crystal; symmetry; measured; method; remark; result
orthorhombic Ba2SiO4; #62; density = 5.48 g/cm³ (Eu2+-activated phosphor); r2SCAN; -; "modulus of rigidity (G) 37.7 GPa; tensile modulus 97.7 GPa; Poisson ratio (ν) 0.30; theoretical density 5.44 g cm⁻³; bulk modulus B 79.2 GPa; Ranganathan–Ostoja-Starzewski anisotropy index 0.45"
Ni8GaB2; #12; -; r2SCAN; -; ρ × λ (worst axis) 13.6 ×10⁻¹⁶ Ω m²
Ca2IrGe2; C2/m; -; r2SCAN; metallic, and in good metals electrons carry most of the heat; "B/G ratio 1.51; P-wave velocity VP 4.56 km s⁻¹; transverse acoustic velocity 2.70 km s⁻¹; average sound speed v_avg 2.99 km s⁻¹; Debye temperature θD 321 K; theoretical minimum κL 0.72 W/(m·K)"
CuInSiSe4; I-4; -; r2SCAN+rVV10 shifted to the HSE06 gap; -; "refractive index in the long-wavelength limit 2.66; high-frequency dielectric constant ε∞ 7.09; n(589 nm) 2.98; long-wavelength birefringence 0.059; refractive-index anisotropy at 589 nm 0.117; direct-transition absorption onset at α = 1 × 10⁴ cm⁻¹ 2.22 eV"
Sr2Au6Ga3; #167; -; r2SCAN; metallic, and in good metals electrons carry most of the heat; "B/G ratio 3.33; P-wave velocity VP 3.31 km s⁻¹; transverse acoustic velocity 1.53 km s⁻¹; average sound speed v_avg 1.73 km s⁻¹; Debye temperature θD 187 K; theoretical minimum κL 0.47 W/(m·K)"
BaNbAs; P4/nmm; -; r2SCAN+rVV10; -; "real part of the dielectric constant at a wavelength of 633 nm 7.4; imaginary part of the dielectric function at 633 nm 9.1"
La2ScCu3Ge4; #115; -; r2SCAN; -; "reflectance dip wavelength 610 nm; reflectivity at the dip 50 %"
KAuBr2; #166; -; HSE06; -; "calculated lowest direct bandgap 4.81 eV; calculated band gap with SOC 4.13 eV; calculated minimum vertical band gap in the presence of SOC 4.49 eV"